Calculated properties

DFT-PBEsol predicts that ZrW2Si2 (No. 127) (remark: without LO-TO splitting) has a highest Γ-point phonon frequency of 426 cm^-1.
SevenNet-0+D3(BJ) (machine-learned potential) predicts that TlNbO4 (No. 13) has a K_0 of 132 GPa.
DFT-PBEsol gives BaSr4N2S2 (No. 12) an average electron effective mass of 0.30 m_e.
DFT-PBEsol predicts that BaCaLi2P2 (No. 164) (remark: without LO-TO splitting) has a highest Γ-point phonon frequency of 419 cm^-1.